crystal	symmetry	functional	remark	excess enthalpy over a mechanical mixture of P6/mmm BaLaAu4 and P6/mmm SrLaAu4 [meV per atom]
orthorhombic Ba-Sr-La-Au compound BaSrLa2Au8	Immm, No. 71	HSE06	doubtful: this method may have relaxed the cell to another structure than the given one	1.047